{"formula": "clean Mo(110)", "case": "O atom (bonded to 3 Mo of the surface) of the adsorbed product of the step OMe* → O* + CH3* (earlier: OMe is adsorbed alone), coverage 0.89 per nm²", "xc": "r2SCAN+rVV10", "remark": "the product may have lower forms", "shortest bond length O-Mo (to the surface) [Å]": 2.03, "longest bond length O-Mo (to the surface) [Å]": 2.08, "height above the adsorbate-free surface's top heavy atom [Å]": 1.2}